isolated Cr adatom at a close-packed step edge of Au(100) by transition-state theory on r2SCAN+rVV10 (remark: this method missed its lab check on barriers) → rate per path of descending the step by a hop (25 °C) 0.0030 s⁻¹, rate per path of descending the step by a hop (100 °C) 3.3 s⁻¹, rate per path of descending the step by a hop (250 °C) 9900 s⁻¹, rate per path of descending the step by a hop (400 °C) 830000 s⁻¹
surface reaction AlH3(N(CH3)3)(ads) → AlH3(ads) + N(CH3)3(ads) on NiAl(100) with Al termination by optB88-vdW//rev-vdW-DF2 (remark: this method puts whole depositions too far uphill) → reaction energy (each species adsorbed separately) 0.12 eV
adsorbate-free Cu (111) facet, Cl atom (bonded to Al, and to Cu of the surface; Cl-Al 2.20 Å, Cl-surface Cu 2.60 Å) of intact adsorbed Al2Cl6, coverage 1.14 per nm² by RPBE ΔSCF on r2SCAN+rVV10 geometries (remark: not checked against measurements; partly dissociated, with a bond stretched by over 18%; at best metastable, as a reacted form is lower) → core-level Cl 2p3/2 binding-energy shift (relative to Cl bonded to Al in gaseous Al2Cl6, after adding the adsorbate-free surface's work function) -2.89 eV
amorphous phase of In-Ga-Zn-O with 2:1:3 cation stoichiometry, Zn atom (bonded to 4 O at 1.88 to 2.09 Å), defect-free, quenched sample 4 by LAK on r2SCAN geometries (remark: such values missed their lab check; a learned potential made the glass) → quadrupole coupling C_Q of ⁶⁷Zn -22.9 MHz
a free-standing (100) film of 8 cation layers cut from tetragonal (P42/nmc) Hf0.5Zr0.5O2, indexed on a 3.6 × 3.6 × 5.2 Å cell, Hf and Zr in alternate planes, with 4 H2O taken up on each face per 37 Å² cell by LDA on r2SCAN+rVV10 geometries (remark: not checked against measurements; it may have no barrier to the lower form; only metastable) → energy relative to the bulk monoclinic (P21/c) phase and free H2O at 0 K -185.9 meV per cation
amorphous In-Ga-O with In:Ga = 1:5, O atom (bonded to 3 Ga; 3.31 Å from the defect) at interstitial H (charge +1; as a hydroxyl; nearest metals Ga at 2.5 Å, Ga at 2.6 Å, In at 2.7 Å, Ga at 3.2 Å and Ga at 3.4 Å) by DFT-r2SCAN (remark: not checked against measurements; a learned potential made the glass; includes a lasting rearrangement of the glass; without the cell's charged background, about 0.2 eV higher per unit of positive charge; with the core hole its sign may differ) → initial-state O 1s binding-energy shift (relative to its element's mean in the defect-free film) 0.68 eV, initial-state O 1s binding-energy shift (relative to the same atom without the defect) 0.34 eV
Al on Hf's site near the interface of monoclinic HfO2(001) on amorphous SiO2, 0.6 Å into the monoclinic HfO2 from interface 2, at a site bonded to 7 O by DFT-HSE06 (remark: one site in one model) → net spin moment (charge state 0) 1 μB, length of the Al atom's shortest bond, to O (charge state 0) 1.719 Å, intrinsic atomic orbital (IAO) charge of the Al atom (charge state 0) 1.32 e, largest Hirshfeld spin of one atom, on O (charge state 0) 0.49 μB
HCl adsorbed on the Al/Cu-terminated (001) surface of η2-CuAl, indexed with b < c < a by rev-vdW-DF2 → zero-point energy change on adsorption 0 eV, net Bader charge on the adsorbate -0.17 e, work function change on adsorption (one adsorbate per 1.23 nm²) 0.00 eV, highest harmonic wavenumber of the adsorbate 1973 cm-1
WF6 adsorbed at a fluorinated α-Al2O3(1-102) surface carrying 8.2 singly coordinated and 8.2 bridging F atoms per nm², coverage 0.82 per nm², intact by r2SCAN+rVV10 (remark: the surface is metastable, as it has a lower form; a bond of the surface opens) → shortest bond from adsorbate F to surface Al 1.82 Å, largest change in W-F bond length on adsorption 0.160 Å
Si (elemental silicon) [Fd-3m, #227], S substituting for Si at the 90° Shockley partial, Burgers vector 1/6⟨112⟩, line along ⟨110⟩, glide plane (111), core structure: glide set, with the single-period reconstruction, one defect per 15.4 Å of line by dielectric-dependent r2SCAN hybrid on r2SCAN geometries (remark: the same calculation in r2SCAN missed its lab check; the clean core has a lower form, which was corrected for) → binding energy to the dislocation (positive if they attract, Fermi level at mid-gap, charge 0 at the core and +1 in the bulk) 1.50 eV
the intermediate in the aqueous cleavage of the Si-F bond of Si(OH)3-F by OH⁻, no further explicit waters, etchant at 1 mol/L, associative path; at this point: adduct by ωB97M-V/SMD//B3LYP-D4 → Si-F Wiberg bond order (bond to the leaving group) 0.44, intrinsic atomic orbital charge on the central Si 1.91 e, intrinsic atomic orbital charge on the leaving F -0.68 e
(101) surface of α-cristobalite SiO2 with 4.9 Q³ silanols per nm², reaction O-WF5* + MeOH → O-WF4(OMe)* + HF (co-reactant's ligand exchange; following O-H* + WF6 → O-WF5* + HF; the grafted W is bonded to one O of the surface), 1.63 nm² cell by r2SCAN+rVV10 → W-O distance at the transition state (a bond that the reaction forms) 1.99 Å, H-O distance at the transition state (a bond that the reaction forms) 1.06 Å, H-F distance at the transition state (a bond that the reaction forms) 1.19 Å, O-H distance at the transition state (a bond that the reaction breaks, shorter of two) 1.15 Å, O-H distance at the transition state (a bond that the reaction breaks, longer of two) 1.44 Å, W-F distance at the transition state (a bond that the reaction breaks) 2.15 Å
a parallel bilayer of CdI2-type CaCl2 in AbC AbC stacking, sites lettered from the bottom, anions in capitals by HSE06 on r2SCAN+rVV10 geometries (remark: not checked against measurements) → valence band maximum relative to the vacuum above (at 0.19 of the way from Γ to K) -8.994 eV, share of the valence band maximum on layer 1 from the bottom 50 %, share of the valence band maximum on layer 2 from the bottom 50 %, conduction band minimum relative to the vacuum above (at M) -1.900 eV, share of the conduction band minimum on layer 1 from the bottom 50 %, share of the conduction band minimum on layer 2 from the bottom 50 %
wurtzite GaN with 25% Sr and 25% Ti on the cation sublattice, stress-free, one quasi-random Ga24Sr12Ti12N48 cell by r2SCAN+rVV10 (remark: not checked against measurements) → longitudinal sound speed along c at open circuit 6.39 km/s
Ni3Si (trinickel silicide) [Pm-3m, #221], cleavage fracture on (100) planes, L12 structure, cut between atomic planes 1.73 Å apart, with Ni and Si outermost on one side and Ni on the other by DFT-r2SCAN (remark: r2SCAN probably overstates the clean faces' magnetism) → largest atomic magnetic moment (at a rigid opening of 3.6 Å) 0.49 μB, largest atomic magnetic moment (rigidly separated, far apart) 0.49 μB
O vacancy near the interface of Hf0.5Zr0.5O2/SiO2 on the (001) surface of Si, 0.2 Å into the Si from interface 4, the lower (001) face of Si against SiO2, at a site bonded to 2 Si by DFT-HSE06 (remark: one site in one model; one charge is only metastable; this method missed its lab check; includes rebonding) → vertical level above valence band of Si (charge -1 to 0) 0.21 eV, relaxation energy after the vertical transition (charge -1 to 0) 2.42 eV, mass-weighted displacement ΔQ between the charge states (0/-1) 11.3 amu^½ Å
the reaction RuF5* → RuF4* + F* on Ru(0001) precovered with 7.9 CO per nm², 1.02 nm² cell by harmonic transition-state theory on RPBE//rev-vdW-DF2 (remark: may be too fast, as any rise to the separated fragments isn't counted) → log10 of the forward rate constant in s⁻¹ (200 °C) 11.8, log10 of the forward rate constant in s⁻¹ (300 °C) 12.1, log10 of the forward rate constant in s⁻¹ (400 °C) 12.3, log10 of the reaction probability per collision from the gas (300 °C, if the layer doesn't block it) -1.3
hydrogen loss from adsorbed N(CH3)2 (N(CH3)2* → CH3NCH2* + H*) on the Mo/Si-terminated (110) slab of tetragonal MoSi2 by rev-vdW-DF2 (remark: not checked against measurements) → reaction energy (each species adsorbed separately) -0.34 eV
gaseous MoI5, name: molybdenum pentaiodide by binary-encounter-Bethe (BEB) theory on G0W0 levels//ωB97X-D3(BJ) (remark: not checked against measurements) → peak total electron-impact ionization cross section 34.6 Å², electron energy at the peak of the ionization cross section 53 eV
adsorbed Al(CH3)2Cl2 → adsorbed Al(CH3)2Cl + adsorbed Cl on θ-CuAl2(101) with Al/Cu termination by r2SCAN+rVV10//rev-vdW-DF2 (remark: this method puts whole depositions too far uphill) → reaction energy (each species adsorbed separately) -0.53 eV
reaction Ta(NH3)Cp(CO)2* → TaCp(CO)2* + NH3* on N-terminated ε-TaN(10-11) by harmonic transition-state theory on optB88-vdW//rev-vdW-DF2 (remark: the same calculation in rev-vdW-DF2 missed its lab check on barriers; a bond is so stretched that an adsorbate may be little more than its pieces; a pose with a barely broken bond is lower; further bonds break past the saddle) → log10 of the forward rate constant in s⁻¹ (200 °C) 8.2, log10 of the forward rate constant in s⁻¹ (300 °C) 9.2, log10 of the forward rate constant in s⁻¹ (400 °C) 9.8
reaction Mo((CH3)3CN)2Cl2* → Mo(CH3C(CH2)(CH3)N)((CH3)3CN)Cl2* + H* on Mo(110) precovered with 5.7 CH3 per nm², 1.75 nm² cell by rev-vdW-DF2 → C-H distance in the transition state (breaking bond) 1.64 Å, magnitude of the transition state's imaginary frequency (rigid slab) 927 cm-1, net Bader charge on the adsorbate in the transition state -2.15 e, zero-point correction to the forward barrier -0.18 eV
an extra Mg atom in amorphous CaMgSi2O6, charge +1, Fermi level at mid-gap, mean over cells' lowest sites by DD-PBE0 on r2SCAN geometries (remark: not checked against measurements; a learned potential made the glass; charge or spin leaves the guest in some cells; an electronic state is unsure) → solution energy (against a free Mg atom) -2.37 eV
amorphous In-Zn oxide (In:Zn = 1:5), O atom (bonded to 3 Zn; 3.44 Å from the defect) at interstitial H (charge +1; as a hydroxyl; nearest metals Zn at 2.4 Å, Zn at 2.5 Å, Zn at 2.5 Å, Zn at 2.6 Å and In at 2.7 Å) by HSE06 on r2SCAN geometries (remark: such values missed their lab check; a learned potential made the glass) → quadrupole coupling C_Q of ¹⁷O 4.66 MHz